First-principles data

short-circuited W(110)/Hf₀.₅Zr₀.₅O₂(001)/W(110) capacitor with a polar Pca2_1 film, 8 cation planes thick, ordered alloy, bcc W strained to fit the film, single domain, polarization counted from cubic fluorite, with Si in place of all the outermost cations at its top interface, polarized toward the top interface by PBEsol with a finer k-mesh on r2SCAN+rVV10 geometries (remark: the same calculation in HSE06 missed its lab check) -> electron barrier (interface that the polarization points away from) 1.31 eV, electron barrier (interface that the polarization points toward) 1.04 eV, hole barrier (interface that the polarization points away from) 2.74 eV, hole barrier (interface that the polarization points toward) 3.01 eV